Computed values

When PbCuZn7Co15S32 (No. 160) is calculated with DFT (r2SCAN), the volume per atom is 16.0 Å3/atom.

We ran a fit to the RPA's screening (on r2SCAN's bands) on CdGeP2 chalcopyrite and found that its range-separation parameter of the model dielectric function is 1.22 Å⁻¹.

When K2PtAu3 (R-3m) is calculated with DFT (r2SCAN), the shear modulus is 32 GPa and the Young's modulus is 85 GPa.

We ran DFT (r2SCAN) on Ba2Au3Zn (No. 191) and found that its volume per atom is 28.1 Å3/atom.

When SrSiF (No. 166) is calculated with r2SCAN+rVV10, the ρ is 3.76 g cm⁻³, the decomposition energy (negative if stable) is 43 meV atom⁻¹ and the cohesive energy Ec is 4.87 eV/atom.

We ran DFT (r2SCAN) on RbLiO2 (C2/m) and found that its shear modulus is 21 GPa and its Young's modulus is 55 GPa.

When Sr2ZrSnSi2O10 (No. 2) is calculated with hybrid DFT (HSE06), the electronic contribution to the dielectric constant is 3.18, the min ω_opt(Γ) is 48 cm⁻¹ and the max. Gamma-point phonon frequency (incl. LO/TO splitting) is 990 cm⁻¹.

When Ni24Ir5 (No. 217) is calculated with DFT (r2SCAN), the incompressibility is 233 GPa.